compound & space group & case & theory & number of unpaired spins in charge state +2 & number of unpaired spins in charge state +1 & number of unpaired spins in charge state 0 & number of unpaired spins in charge state -1 \\
\hline
Ga2Y4O9 & #14 & Mg_{Y}, 4e site (0.27, 0.1, 0.8) & r2SCAN with HSE06 band edges & 1 & 0.00 & 1 & 0.00 \\